Calculated properties

compound	space group	system	functional	remark	result
C8H11Cl2CuN2	P-1	-	r2SCAN+rVV10	-	mean Bader basin volume (N) 13.5 Å³; mean Bader basin volume (H) 5.4 Å³; mean Bader basin volume (Cu) 12.6 Å³; mean Bader basin volume (C) 9.8 Å³; mean Bader basin volume (Cl) 30.2 Å³
Zn₅Pt₆Fe	No. 71	-	r²SCAN	-	nearest neighbours (Pt–Zn) 2.64 Å; nearest neighbours (Fe–Pt) 2.65 Å
Sn₃Rh₂Ca₂	No. 12	-	r²SCAN	-	elastic constant (C44) 61.3 GPa; elastic constant (C55) 39.0 GPa; elastic constant (C66) 28.6 GPa; elastic constant (C15) 4.6 GPa; elastic constant (C25) 1.6 GPa; elastic constant (C35) 25.8 GPa
AlAuCa₄	No. 11	-	r²SCAN	-	width of hyperbolic range 0.00 eV; mean interband ε2 from 800 to 2500 nm 35
In₂Nb₃ZrC₂	No. 156	-	r²SCAN	-	permittivity at 633 nm (ε1) 7.9; permittivity at 633 nm (ε2) 19
Rh2CoAl	Fm-3m	-	r²SCAN	-	formation energy -0.54 eV per atom
Ta₂Sr₄O₉	No. 14	-	r²SCAN	-	volume 14.3 Å³ per atom
Al₂Ga₃Sc₃	No. 63	-	r²SCAN	-	mean Bader basin volume (Sc) 12.7 Å³; mean Bader basin volume (Ga) 27.1 Å³; mean Bader basin volume (Al) 14.4 Å³
Zn₂Rh₇La₃	No. 166	-	r²SCAN	-	permittivity at 633 nm (ε1) -4.7; permittivity at 633 nm (ε2) 25
KAuH2	Pnma	-	r²SCAN	-	volume 19.5 Å³ per atom
La₂B₃C₂	No. 10	-	r²SCAN	-	elastic constant (C11) 116 GPa; elastic constant (C12) 90.7 GPa; elastic constant (C13) -7.4 GPa; elastic constant (C22) 184 GPa; elastic constant (C23) -9.1 GPa; elastic constant (C33) 447 GPa
SnRh₅Mg₂Si₂	No. 127	119Sn Mössbauer spectrum	r²SCAN	-	isomer shift against CaSnO3 or SnO2 (Sn) 1.48 mm/s; quadrupole splitting (Sn) -0.48 mm/s; field gradient Vzz (Sn) 5.74 ×10²¹ V/m²; field gradient's asymmetry (Sn) 0.00
phosphorus (P)	No. 74	-	r²SCAN	-	reflectance (450 nm) 62 %; reflectance (550 nm) 65 %; reflectance (633 nm) 63 %; reflectance (650 nm) 62 %
K3Cu3Nb2S8	C2/c	-	r2SCAN+rVV10	-	gap slope with pressure -34.5 meV/GPa; calculated gap slope with log volume 0.59 eV; calculated least direct gap slope with log volume 0.20 eV; hydrostatic bulk modulus 17.2 GPa
Zr₂HfSc₆	No. 12	-	r²SCAN	-	site moments (Hf) 0.05 μB; site moments (Zr) 0.03 μB
PdTi₃O	No. 63	-	r²SCAN	-	nearest neighbours (Ti–O) 2.08 Å; nearest neighbours (Ti–Pd) 2.62 Å
Mo₂YKO₈	No. 60	-	r²SCAN	-	electron mass (along c) 2.6 m_e; electron mass (along a) 3.2 m_e; electron mass (along b) 16 m_e
Al₂Zn₂La	No. 139	-	r²SCAN	metallic, and in good metals electrons carry most of the heat	electronic thermal conductivity by Wiedemann Franz at 300 K 53 W/(m K); bulk over shear modulus 1.48; longitudinal sound speed 5.31 km/s; transverse sound speed 3.17 km/s; mean sound speed 3.50 km/s; Debye temperature 386 K; minimum lattice thermal conductivity 0.89 W/(m K)
AgRb₃S₂	No. 167	-	r2SCAN+rVV10	-	formation energy -1.03 eV per atom
Al₃Y₂	No. 71	-	r²SCAN	-	interband ε2 (0.5 eV) 38; interband ε2 (0.75 eV) 21; interband ε2 (1 eV) 23; interband ε2 (1.25 eV) 23; interband ε2 (1.5 eV) 20; interband ε2 (2 eV) 20
UAl3C3	P63/mmc	-	r²SCAN	-	plasma frequency 2.32 eV; rms Fermi velocity 3.77 ×10⁵ m/s; resistivity times mean free path 35.7 ×10⁻¹⁶ Ω m²; lowest plasma frequency 0.17 eV; highest plasma frequency 2.83 eV; resistivity times mean free path along best axis 23.9 ×10⁻¹⁶ Ω m²
AlCs₃O₃	No. 14	-	r²SCAN	-	bulk modulus 25 GPa
Na₂BiAsO₇C	No. 11	-	r2SCAN shifted to the HSE06 gap	-	refractive index at long wavelengths 1.74; electronic permittivity 3.01; refractive index at 589 nm 1.77; birefringence at long wavelengths 0.056; birefringence at 589 nm 0.058; Abbe number 30
Ca₂SiSe₄	No. 11	-	r2SCAN+rVV10	-	electron mass (at 3° from c) 0.34 m_e; electron mass (at 3° from the normal to the bc plane) 0.93 m_e; electron mass (along b) 1.0 m_e